[SCAN+rVV10] trigonal SrRhO6At in P312, trigonal: conduction-band effective mass = 1.53 mₑ
[r2SCAN+rVV10] monoclinic ordered MoSe0.5Te1.5 in P2/m, monoclinic: conduction-band effective mass = 0.57 mₑ
[optPBE-vdW] Mg2TaN3 in C2/m: conduction-band effective mass = 0.41 mₑ
[PBEsol] Zn2Sn2SiGeO10 in C2: conduction-band effective mass = 0.29 mₑ